Computed values

We ran rev-vdW-DF2 on Co(acac)2 on an unpassivated Cu(111) surface (non-dissociative adsorption, θ = 0.67 nm⁻²) and found that its length of the shortest adsorbate-to-surface Co-Cu bond is 2.66 Å.